- Ta2TiNb12 (I4/m), -2.25% uniaxial strain along [001]: LDA density of states within about 0.4 eV of the Fermi level 1.441 states/eV per atom